Simulation summary

r2SCAN on HSE06 geometries run on c-Si, substitutional aluminum dopant neighboring a substitutional sulfur dopant (Al_Si–S_Si), charge 0, spin 1/2, about Cs symmetry, nucleus: Si with 4 Si at 2.35 to 2.36 Å, 3.65 Å from the atom with the most spin, mean of 2 alike finished: net spin on the atom (in its Voronoi cell) = 0.025 electrons
HSE run on 4H-SiC (P63mc), interstitial Fe, 4H polytype, charge -1, spin 1/2, about C1 symmetry, nucleus: Si with 4 C at 1.87 to 1.95 Å and 1 Fe at 2.25 Å, 2.25 Å from the atom with the most spin finished: net spin on the atom (in its Voronoi cell) = -0.013 electrons, net s spin on the atom (in its PAW sphere) = -0.001 electrons, net p spin on the atom (in its PAW sphere) = -0.006 electrons, net d spin on the atom (in its PAW sphere) = -0.001 electrons